| crystal | system | functional | remark | result |
|---|---|---|---|---|
| (30$\bar{3}$2)[1$\bar{2}$10] symmetric tilt grain boundary of hcp Zr | - | LAK + Landauer transport | the same calculation in r2SCAN missed its lab check; a lower structure may exist; may depend on the cell's size | RA 2.21 fΩ m²; 1 − T̄ (T̄ = mean electron transmission probability) 51.5 %; areal Landauer conductance 0.2332 ×10¹⁵ S/m² |
| fcc Rh(111)/O (14.2 atoms/nm²)/fcc Rh(111) interface | listed from the bottom up, close-packed rows parallel, the two leads twinned | PBEsol + Landauer transport | the same calculation in r2SCAN missed its lab check on sharp joins of pure metals; an idealized interface; a lower structure may exist | RA 0.581 fΩ m²; 1 − T̄ (T̄ = mean electron transmission probability) 55.7 %; areal Landauer conductance 0.9595 ×10¹⁵ S/m² |
| asymmetric 46.4° grain boundary (12 -11 5)/(16 -3 -5) (Σ29) in fluorite CoSi2 | - | LAK + Landauer transport | the same calculation in r2SCAN missed its lab check on pure metals' clean boundaries; a lower structure may exist | RA 2.13 fΩ m²; mean electron reflectivity seen from the (12 $\bar{1}$1 5) grain 63.4 %; mean electron reflectivity seen from the (16 $\bar{3}$ $\bar{5}$) grain 62.6 %; areal Landauer conductance 0.2958 ×10¹⁵ S/m² |
| Σ13 (111) twist grain boundary in fcc Ir | - | r²SCAN + Landauer transport | this method missed its lab check | RA 0.418 fΩ m²; 1 − T̄ (T̄ = mean electron transmission probability) 44.2 %; areal Landauer conductance 1.057 ×10¹⁵ S/m² |